Compound & Case & Theory & Remark & Result \\
\hline
an O vacancy with added NH near the interface of orthorhombic HfO2(100) on amorphous SiO2 & 0.3 Å into the orthorhombic HfO2 from interface 1 & HISS & one site in one model; a metastable level in HSE06; the passivant doesn't stay bonded at the defect; a nearby site is lower; a lower state of another sort isn't counted; includes a wider rearrangement of the stack; its depth differs with its charge; the same calculation in HSE06 missed its lab check & E$_t$ − E$_V$ (+3/+2, o-HfO$_2$) 2.75 eV \\
an O vacancy near the interface of orthorhombic HfO2(100) on amorphous Al2O3 & 0.1 Å into the orthorhombic HfO2 from interface 2, at a site bonded to 1 Al + 2 Hf & TASK & one site in one model; includes a wider rearrangement of the stack; the same calculation in HSE06 missed its lab check & E$_t$ − E$_V$ (0/-2, o-HfO$_2$) 5.22 eV \\